Simulation summary

| Formula | Symmetry | Case | Method | Remark | Result |
|---|---|---|---|---|---|
| amorphous Al2O3 with 7.2 OH per nm² | - | reaction O-H* + MoO2Cl2 → O-MoO2Cl* + HCl at a full inhibitor layer of butyl(dimethylamino)dimethylsilane (bound by SiMe2(nBu)(NMe2) + H* → SiC6H15* + C2H7N; 2.7 per nm²), less one molecule per cell,, 1.11 nm² cell | optB88-vdW//r2SCAN+rVV10 | not checked against measurements; one patch of a glass that a learned potential made; the reference layer relaxed to a lower form; the slab has a lower form | ETS relative to the separated reactants -0.13 eV; Ea from the adsorbed state 0.85 eV; reaction energy from the separated reactants to the adsorbed products -0.65 eV; overall reaction energy, separated reactants to separated products -0.37 eV |
| thermal ALD of Rh on Rh(111) from Rh(MeCp)(chd), then CH3CH2I, then H2 | - | doses: 10 Pa for 2 s then 100 Pa for 10 s then 100 Pa for 10 s, with 5 s purges, chd: 1,3-cyclohexadiene | a mean-field microkinetic model on optB88-vdW//rev-vdW-DF2 (worse than guessing on published processes) | this model missed its lab check; the model has no sink for the precursor's carbon, so any that stays limits growth; no sign that the precursor is stable | maximum ALD window temperature in a 50–400 °C scan 400 °C |
| one In atom on a free-standing pristine HfS2 monolayer with the octahedral 1T structure | - | at the transition state for passing through | r2SCAN+rVV10 | - | deformation energy of the sheet 4.35 eV |
| the reaction MoCp(CO)2(NO)* → Mo(CO)2(NO)* + (Cp)* on Mo(111) | - | - | r2SCAN+rVV10//rev-vdW-DF2 | the same calculation in rev-vdW-DF2 missed its lab check; it probably has a faster way to split | intrinsic activation energy of the surface step, from the adsorbed reactant 0.84 eV; transition-state level on the energy profile, with the gas-phase reactant as zero -5.39 eV |
| reaction NbOBr3(g) + e⁻ → NbBr3⁺(g) + O(g) + 2e⁻ | - | - | r2SCAN-D4//ωB97X-D3(BJ) | not checked against measurements | thermodynamic threshold (T = 0 K) 15.26 eV |
| 2H-WS2 | - | Ge_S | G₀W₀@r2SCAN + r2SCAN+rVV10 relaxation energies | not converged with the cell's size; not checked against measurements | E(1−/2−) - E_VBM 1.16 eV |
| the aqueous cleavage of the Ge-Te bond of GeH2(OH)-TeGeH3 (a cluster model of GeTe) by OH⁻ | - | 3 further explicit waters, etchant at 1 mol/L, an alternative to the lowest path found, associative path | ωB97M-V/C-PCM//B3LYP-D4 | this method missed its lab check | ΔG‡ at 25 °C (maximum rise in G from the reactants or any prior minimum) 35.9 kJ mol⁻¹ |
| gaseous TeO2(OH)2 | - | name: dihydroxodioxotellurium | binary-encounter-Bethe (BEB) theory on Hartree-Fock orbitals with an ωB97M-V threshold | not checked against measurements | peak total electron-impact ionisation cross-section 9.05 Å²; incident electron energy at maximum ionization cross section 96 eV |
| transfer of CH2CHCH2 from adsorbed Al(CH2CHCH2) to the Al/Ni-terminated NiAl(110) surface, leaving Al* | - | - | r2SCAN+rVV10//rev-vdW-DF2 | this method puts whole depositions too far uphill | energy of reaction with all species adsorbed separately 0.86 eV |
| gas-phase reaction AsEt3 + H2O → AsEt2(OH) + C2H6 | - | - | r2SCAN-D4//PBE0-D3(BJ) | not checked against measurements | ΔH_298K for the reaction -29.6 kJ mol⁻¹ |
| zinc-blende BP | F-43m | interstitial Fe, with the pure elements as reservoirs | HSE06 hybrid DFT | a lower state may be missing; a hybrid suits this metal reservoir poorly; not checked against measurements | formation energy (EF = Eg/2) 3.45 eV; most stable charge state with the Fermi level at midgap 0.00 e; ΔEf(q = +1) with the Fermi energy at the VBM 2.84 eV; ΔEf(q = 0) with the Fermi energy at the VBM 3.45 eV |
| Ge wet-etch step modeled by Ge-Ge cleavage of the GeH2(GeH3)-GeH3 cluster with F⁻(aq) | - | 3 further explicit waters, etchant at 1 mol/L, direct path with no adduct | LC-ωPBE-D3(BJ)/SMD//B3LYP-D4 | this method missed its lab check; no saddle was found, so a constrained structure stands in for it | Gibbs free energy change from the isolated reactants to the first transition state, where the germanium–fluorine bond forms and the germanium–germanium bond breaks, at 25 °C 163.0 kJ mol⁻¹ |
| amorphous indium gallium zinc oxide with an atomic ratio of In:Ga:Zn = 5:1:6 | - | Zn atom (bonded to 4 O; 3.56 Å from the defect) at an O vacancy holding one H (charge +1; as H on metal; the missing O was bonded to 1 In, 1 Ga and 2 Zn; nearest metals Zn at 1.9 Å, In at 2.0 Å, Ga at 2.9 Å, Zn at 3.5 Å and Zn at 3.6 Å) | r2SCAN meta-GGA | such values missed their lab check; a learned potential made the glass; includes a lasting rearrangement of the glass | C_Q(⁶⁷Zn) 33.9 MHz; electric field gradient asymmetry parameter 0.22 |
| gas-phase dissociative electron attachment e⁻ + Ta(NtBu)(NH2) → Ta(NH2) + NtBu⁻ | - | - | ωB97M-V//ωB97X-D3(BJ) | not checked against measurements | thermodynamic threshold (T = 0 K) 5.45 eV |
| amorphous InGaZnO4 (cooled at 270 K/ps) | - | O atom (bonded to 2 In and 2 Zn; 3.97 Å from the defect) at interstitial H (charge -1; as a hydroxyl; nearest metals Ga at 2.4 Å, In at 2.5 Å, Zn at 2.6 Å, In at 2.7 Å and Zn at 2.7 Å) | LAK on r2SCAN geometries | such values missed their lab check; a learned potential made the glass; it may ionize in a larger cell; metals trap two of the electrons, and in HSE06 such forms are almost never as stable as charge +1; includes a lasting rearrangement of the glass | nuclear quadrupole coupling constant C_Q of ¹⁷O 2.34 MHz |
| the aqueous oxidation of the Si-Si bond of SiH2(OH)-SiH2SiH3 (a cluster model of silicon) by HO2⁻ | - | 3 further explicit waters, etchant at 1 mol/L, multistep oxidation | ωB97M-V/C-PCM//B3LYP-D4 | this method missed its lab check | ΔG of the reactant complex vs. separated reactants (25 °C) -12.5 kJ mol⁻¹; ΔG‡(TS1) vs. separated reactants (Si–O formation, 25 °C) 11.4 kJ mol⁻¹; free energy of the adduct intermediate relative to the isolated reactants at 25 °C -11.8 kJ mol⁻¹; relative Gibbs energy of TS2 at 25 °C (forming Si-O, breaking Si-Si and O-O, transferring H, separated reactants = 0) 5.1 kJ mol⁻¹; Gibbs free energy of the product complex relative to the separated reactants at 25 °C -539.3 kJ mol⁻¹ |
| outward migration of boron at Ta(110) | - | 1.6 B atoms/nm², from its most stable site 2.15 to 4.3 Å deep to that up to 2.15 Å deep | r2SCAN+rVV10 on rescaled rev-vdW-DF2 geometries | not checked against measurements | overall energy barrier without zero-point correction 1.37 eV |
| clean Ru(0001) surface | - | C atom (in C8H24N4Ta; bonded to 3 H and N; one of 8 alike) of reacted Ta(NMe2)5 (split into C8H24N4Ta (on Ru) and C2H6N (on Ru)), coverage 0.99 per nm² | r2SCAN ΔSCF on r2SCAN+rVV10 geometries | its lab check passed, but had no case like this; other products may be lower | BE(C 1s) relative to the Fermi edge with single-line experimental calibration 285.68 eV |
| Gd-substituted wurtzite AlN (33.3% cation-site substitution) | - | (0001) film at -1% biaxial strain, one quasi-random Al32Gd16N48 cell, uniform polarization reversal through the layered hexagonal structure | HSE06 on r2SCAN+rVV10 geometries | not checked against measurements | energy barrier for polarization reversal 415.9 meV per formula unit |
| Al3V | I4/mmm | interstitial Al, Al-Al dumbbell on Al's site, oriented about ⟨001⟩, D022 structure | RPBE + dilute-defect thermodynamics with r2SCAN vibrations | not checked against measurements | base-10 logarithm of the equilibrium number of defects per lattice site at 400 °C in the stoichiometric compound -32.2; base-10 logarithm of the equilibrium number of defects per lattice site at 400 °C in off-stoichiometric material with 0.2 at.% excess aluminum -30.3; base-10 logarithm of the equilibrium number of defects per lattice site at 400 °C in off-stoichiometric material with 0.2 at.% excess vanadium -33.6 |
| BCl3 adsorbed on α-cristobalite SiO2(101) with 2.4 OSiMe3 and 2.4 OH per nm² | - | coverage 0.61 per nm², intact | r2SCAN+rVV10 | not checked against measurements; distant slab atoms move, so it may depend on the cell's size; one of several forms of this termination; at best metastable, as a reacted form is lower in r2SCAN+rVV10 | adsorption energy (negative if bound) -0.53 eV |
| fully strained (unrelaxed in-plane) epitaxial Os layer on Mo(100) | - | 3 monolayers | r2SCAN+rVV10 | the slab's magnetism may be an artefact | Φ 4.55 eV; d_min between first-ML atoms and substrate Mo 2.66 Å; Bader partial charge per atom in the first layer -0.53 e; magnitude of the Hirshfeld spin moment per top-layer atom 0.26 Bohr magnetons; d-band center (εd) of the topmost layer relative to EF -1.93 eV |
| polar o-phase of HfO2 (Pca2_1) with Si substituting 6.25% of the cations and 1.56% of the O sites left vacant without charge compensation | - | stress-free, one quasi-random Hf30Si2O63 cell, uniform polarization reversal with oxygen crossing the cation planes, through Pbcm | r2SCAN+rVV10 | this method missed its lab check; real films switch at far lower fields | intrinsic coercive field from the maximum slope of the switching path, forward 22.0 MV/cm; backward-switching intrinsic Ec, from the steepest gradient of the energy–polarization path 19.4 MV/cm |
| reaction Rh(acac)2* → Rh(CH3C(O)CC(CH3)O)(acac)* + H* on Al/Rh-terminated RhAl(110) | - | acac: acetylacetonate | r2SCAN+rVV10//rev-vdW-DF2 | this method puts whole depositions too far uphill | energy of reaction with all species adsorbed separately -0.18 eV |